Calculated properties

When Na4Au2PSb (space group Amm2) is calculated with HISS, the calculated smallest direct gap is 0.893 eV.
When AlLaPtAu (space group #160) is calculated with revTPSS, the density of states within about 0.2 eV of the Fermi level is 0.554 states/eV per atom and the mean Fermi velocity is 5.803 10⁵ m/s.
When ZnIn2Cl4 (space group C2/m) is calculated with LDA, the lowest optical phonon at the zone centre (negative if imaginary) is 40.37 cm⁻¹.
When NbNi₂ (space group #191) is calculated with r2SCAN, the volume is 12.8 Å³ per atom.
We ran SevenNet-0 (machine-learned potential) on Er₂O₂S (space group #164) and found that its lowest optical phonon at the zone centre (negative if imaginary) is 92.89 cm⁻¹.
We ran r2SCAN on RuCuBi2O6 (space group R3) (remark: not the ground state; doubtful: this method may have relaxed the cell to another structure than the given one) and found that its bulk modulus is 102 GPa.
We ran WC on Zn₂Ge (space group #225) and found that its bulk modulus is 72 GPa.
We ran PBEsol+DMFT on Hf₂Mo₂C₃N (space group #47) and found that its largest lasting moment of a d shell in the paramagnet is 0.096 μB, its largest instantaneous moment of a d shell is 1.719 μB and its mass enhancement of the quasiparticles is 1.085.
When Ge₂S₃ (space group #148) is calculated with r2SCAN+rVV10, the density is 3.774 g/cm³, the mean distance to the nearest neighbour is 2.402 Å, the lattice constant a is 6.089 Å and the mean distance from the S site to its 3 nearest neighbours is 2.414 Å.
We ran LDA on BaSrScTaO₆ (space group #8) and found that its mean electron effective mass is 0.61 electron masses.
We ran DD-r2SCANH on anatase TiO2 (space group I41/amd) (+3% shear strain between [001] and [100]) and found that its calculated smallest direct gap is 4.295 eV. In the lab, unstrained TiO2 (anatase, I41/amd) shows a smallest direct gap of 3.5 eV.
We ran r2SCAN on Rb₃NbSeTe₃ (space group #160) (+1.2% biaxial strain in the (0001) plane) (remark: without LO-TO splitting) and found that its highest zone-center phonon frequency is 317 cm⁻¹.
When CdGe₂O₅ (space group #15) is calculated with r2SCAN, the lowest optical phonon at the zone centre (negative if imaginary) is 36.09 cm⁻¹, the mean electronic relative permittivity is 3.868 and the long-wavelength refractive index (mean over directions) is 1.967.
When VWAl (space group #63) is calculated with PBEsol, the bulk modulus is 206 GPa.
When A15 V₃Al is calculated with HSE06, the calculated band gap is 0.00 eV. When it is measured, the band gap is 0 eV (A15, a metal, no gap).
When vulcanite CuTe (space group #59) (+1.5% biaxial strain in the (001) plane) is calculated with r2SCAN+D3(BJ) (remark: doubtful), the density of states within about 0.2 eV of the Fermi level is 0.360 states/eV per atom and the mean Fermi velocity is 7.069 10⁵ m/s.
When BSi2As (space group I-42d) (at 3 GPa) is calculated with vdW-DF3-opt2, the volume is 16.0 Å³ per atom.
When BaCaTiSnO₆ (space group #216) is calculated with r2SCAN, the volume is 12.8 Å³ per atom.
We ran LDA on YSeI (space group #59) (-1% biaxial strain in the (001) plane) (remark: without LO-TO splitting) and found that its highest zone-center phonon frequency is 219 cm⁻¹.
We ran r2SCAN+D3(BJ) on ZrS₂ (space group #166) and found that its lattice constant a is 3.674 Å, its lattice constant c is 17.88 Å, its density is 3.702 g/cm³, its mean distance to the nearest neighbour is 2.563 Å, its shortest distance from S to its first shell of neighbours is 2.563 Å and its longest distance from S to its first shell of neighbours is 2.563 Å. In experiments on ZrS2 (C6 (CdI2 type), P-3m1), the density is 3.87 g/cm³ (298 K).
When HfTaIn4 (space group P4/mmm) (-2% biaxial strain in the (001) plane) is calculated with r2SCAN (remark: without LO-TO splitting), the highest zone-center phonon frequency is 169 cm⁻¹.
When MgSn3S2Se2 (space group R-3m) is calculated with PET-OMAD-S (machine-learned potential), the bulk modulus is 57 GPa.
When NaAlPb₂O₆ (space group #146) is calculated with MACE-MPA-0 (machine-learned potential), the shear modulus (Hill average) is 56.41 GPa, the Young's modulus (Hill average) is 142.5 GPa, the elastic constant C11 is 189.5 GPa, the elastic constant C12 is 80.41 GPa, the elastic constant C13 is 50.45 GPa and the elastic constant C33 is 168.1 GPa.
We ran PBEsol on Mg2Cd3Se3Te2 (space group R3m) (-3.6% uniaxial strain along [0001]) and found that its volume is 29.4 Å³ per atom.
We ran r2SCAN on Al₃BN₄ (space group #215) (+0.5% biaxial strain in the (110) plane) and found that its lowest optical phonon at the zone centre (negative if imaginary) is 348.4 cm⁻¹, its mean electronic relative permittivity is 4.502 and its long-wavelength refractive index (mean over directions) is 2.122.
We ran LDA on Ba₃Ga₂O₆ (space group #139) and found that its lowest optical phonon at the zone centre (negative if imaginary) is 67.69 cm⁻¹, its mean electronic relative permittivity is 4.674 and its long-wavelength refractive index (mean over directions) is 2.162.
When double perovskite MgLa₂GeO₆ (+1% uniaxial strain along [11-20]) is calculated with PBEsol (remark: without LO-TO splitting), the highest zone-center phonon frequency is 699 cm⁻¹.
When Ta2Nb7 (space group C2/m) (+2% biaxial strain in the (100) plane, other dimensions held) is calculated with HSE06, the density of states within about 0.2 eV of the Fermi level is 1.200 states/eV per atom, the energy relative to the unstrained cell is 17.17 meV/atom and the mean in-plane stress, positive in tension is 7.260 GPa.
We ran LDA on KMg₄Sb₃ (space group #123) and found that its formation energy is -0.48 eV per atom.
We ran PBEsol on Mg3Hf2ZrO9 (space group Cmmm) and found that its mean electron effective mass is 0.30 electron masses.
When CaCdBr2 (space group R-3m) is calculated with PET-OMAD-S (machine-learned potential), the elastic constant C11 is 21.04 GPa, the elastic constant C12 is 5.05 GPa, the elastic constant C13 is 2.15 GPa, the elastic constant C33 is 13.35 GPa and the elastic constant C44 is -0.04 GPa.
We ran HSE06 on Sc₃Si (space group #194) and found that its lowest optical phonon at the zone centre (negative if imaginary) is 81.62 cm⁻¹.